At the hybrid DFT (HSE06) level, CsLiTlBi (R3m) shows an electron effective mass m* of 0.26 m0.
At the DFT (r2SCAN) level, Ca2GeS4 (Ama2) shows a unit-cell parameter a of 9.552 Å, a b-axis lattice constant of 9.921 Å and a unit cell dimension c of 6.874 Å.
At the DFT (PBEsol) level, a neutral nickel-site vacancy (VNi) (next to 12 Ni) in trigonal NiAl (P-3m1) (simulation box of 54 atoms) shows an electronic DOS in a window of about ±0.4 eV centered on the Fermi energy of 1.013 states/eV per atom, a DOS spin polarization near E_F of -24.42 %, a M_tot per cell of 6.643 μB and a largest local magnetic moment (spin contribution) of 0.504 μB.
At the r²SCAN+rVV10 level, substitutional scandium on the niobium site (ScNb) (site 1 of 5) in monoclinic TiNb₁₀ (C2/m) (site fraction 1/30) shows an electronic DOS in a window of about ±0.4 eV centered on the Fermi energy of 1.370 states/eV per atom.
At the MACE-MPA-0+D3(BJ) (machine-learned potential) level, In2TeSe (P63mc) shows a single-crystal elastic constant C44 of 6.05 GPa and an isotropic Poisson ratio (VRH) of 0.311.
According to HISS, the (010) surface of monoclinic Ti₄W (P2₁/m) (9.1 Å slab) has a theoretical band gap E_g of 0.00 eV.
According to PET-OMat-S (machine-learned potential), substitutional germanium on the silicon site (GeSi) in tetragonal YbOs₂Si₂ (I4/mmm) (site fraction 1/10) has a substitution energy E_sub of 0.89 eV.
According to r²SCAN+SOC, Sn substituting for In in ZrPtPdIn (F-43m) (1 in 8) has an electronic DOS in a window of about ±0.4 eV centered on the Fermi energy of 0.530 states/eV per atom.
According to DFT (PBEsol), monoclinic ordered AlP₀.₅As₀.₅ (P2₁/m) has a direction-averaged hole mass m_h (harmonic mean) of 0.244 m0.
At the PET-OMat-S (machine-learned potential) level, tetragonal Ti₃NbNi₄ (I4mm) shows a Hill shear modulus of 59.03 GPa, a Hill-averaged Young's modulus of 157.3 GPa, a max. Γ phonon freq. (computed cell) of 272.4 cm-1, a mixing energy relative to TiNi and NbNi in the P4/nmm structure of -19.03 meV/atom, an isotropic Poisson ratio (VRH) of 0.332 and a longitudinal sound velocity v_l (polycrystalline) of 5.759 km/s.
At the SG4 level, substitutional aluminum on the indium site (AlIn) (next to 3 Co and 3 Cu) in trigonal CoCuIn₃ (P3m1) (site fraction 1/18) shows an electronic DOS in a window of about ±0.4 eV centered on the Fermi energy of 0.426 states/eV per atom.
According to MACE-MPA-0 (machine-learned potential), cubic Mg₂Sc₆N (Fm-3m) has a compression modulus of 64 GPa.
At the DFT (PBEsol) level, the (001) surface of orthorhombic Au₅Ag₆Ga (Immm) (6.0 Å slab) shows a surface energy per unit area of 1.17 J/m².
At the MACE-MPA-0+D3(BJ) (machine-learned potential) level, tetragonal Nb₂Ir₂GaSb (I-42d) shows a compression modulus of 184 GPa.
According to PBEsol+D3, Zn2SnGeS6 (R3) (remark: doubtful: it includes the strain energy of another functional's geometry) has a mixing energy relative to ZnGeS₃ and ZnSnS₃ in the R-3 structure of 4.200 meV/atom.
At the DFT-LDA level, a neutral iridium-site vacancy (VIr) (next to 12 Ir) in tetragonal RuIr₃ (P4/mmm) (simulation box of 32 atoms) shows an electronic DOS in a window of about ±0.4 eV centered on the Fermi energy of 0.948 states/eV per atom.
At the r²SCAN+rVV10 level, monoclinic Ge₂TeS₆ (C2/m) shows a V/N of 21.5 Å3/atom.
According to hybrid DFT (HSE06), a neutral Ge vacancy in Zr2PdGe2 (P4/mbm) (30-atom cell, from the pure elements) (remark: doubtful: it includes the strain energy of another functional's geometry) has a formation energy of 2.56 eV.
At the DFT (r2SCAN) level, tetragonal Ti₂Nb₂CN₃ (P4/mmm) shows an electronic DOS in a window of about ±0.2 eV centered on the Fermi energy of 0.417 states/eV per atom.
According to DFT (r2SCAN), the (001) surface of monoclinic AmI₂ (P2₁/c) (11.4 Å slab) (remark: doubtful: it includes the strain energy of another functional's geometry) has a surface energy per unit area of 0.31 J/m².
At the optPBE-vdW level, the (010) surface of orthorhombic HgZnSeTe (Pmn2₁) (8.7 Å slab) (remark: doubtful: it includes the strain energy of another functional's geometry) shows a surface energy per unit area of 0.21 J/m².
According to DFT (PBEsol), the (111) surface of cubic Sc₂CrH₆ (Fm-3m) (11.2 Å slab) has an electron affinity (EA) of 2.32 eV.
At the HSE12s level, the (100) surface of tetragonal Au₂PdSn (I-4m2) (8.2 Å slab) (remark: doubtful: it includes the strain energy of another functional's geometry) shows a surface energy per unit area of 0.93 J/m².
At the TASK level, a 2D sheet of rhombohedral LaH₂Cl (R-3m) (3-layer slab) shows a direction-averaged hole mass m_h (harmonic mean) of 0.354 m0.